formula, symmetry, functional, number of 4d electrons per silver atom in filled states, barycentre of the filled part of the Ag 4d band referenced to the Fermi energy [eV], number of 4s electrons per gallium atom in filled states, barycentre of the filled part of the Ga 4s band referenced to the Fermi energy [eV], number of 4p electrons per gallium atom in filled states, barycentre of the filled part of the Ga 4p band referenced to the Fermi energy [eV]
Ag4Ga, I4/m, r²SCAN, 9.8, -4.99, 1.5, -6.29, 2.6, -3.28